DFT results

Nb₃Ge₂ (space group P4/mbm), neutral point defect Ge_Nb (6-fold site), supercell of 30 atoms by WC → density of states within about 0.4 eV of the Fermi level 0.535 states/eV per atom
InCu₄Mg (space group F-43m), point defect Al_In, on 1 of 4 sublattice sites by r²SCAN+rVV10 → density of states within about 0.4 eV of the Fermi level 0.384 states/eV per atom
Pd12CuIn3 (space group P4/mmm), Hg substituting for In (site 1 of 2), 1 in 6 by DFT (PBEsol) → density of states within about 0.4 eV of the Fermi level 0.834 states/eV per atom
Y3Pd2Zn (space group P-3m1) by PET-MAD-S 1.6 (machine-learned potential) → shear modulus (Hill average) 30.17 GPa, Young's modulus (Hill average) 79.79 GPa, elastic constant C11 115.4 GPa, elastic constant C12 55.74 GPa, elastic constant C13 53.09 GPa, elastic constant C33 119.3 GPa
SnCoTi (space group Pnma), point defect Pb_Sn, on 1 of 8 sublattice sites by DFT (PBEsol) → density of states within about 0.4 eV of the Fermi level 0.572 states/eV per atom
AlGa₄Ni (space group I4/mcm), point defect Zn_Ga, on 1 of 16 sublattice sites by TM (remark: doubtful: it includes the strain energy of another functional's geometry) → substitution energy 0.3 eV
BaIrZnIn (space group R3m) by N12 → density of states within about 0.4 eV of the Fermi level 0.593 states/eV per atom
Sn₃Si₅CGe₇ (space group Cm) by rSCAN → density of states within about 0.4 eV of the Fermi level 0.075 states/eV per atom
Ti₂ZrSiO₈(010) (space group Cmmm), 9.7 Å thick film by HISS (remark: doubtful: it includes the strain energy of another functional's geometry) → surface energy 0.9 J/m2
AuPt₂Sr₄ (space group R-3m), point defect Ga_Pt, 25% Ga doping by DFT (r2SCAN) → density of states within about 0.4 eV of the Fermi level 0.582 states/eV per atom
GaIn₆As₇ (space group I-4m2), point defect Hg_In (site 1 of 3), on 1 of 12 sublattice sites by hybrid DFT (HSE06) → calculated gap between filled and empty levels 0.000 eV
NiIr₃La₂ (space group R-3m) by N12 → volume 18 Å³/atom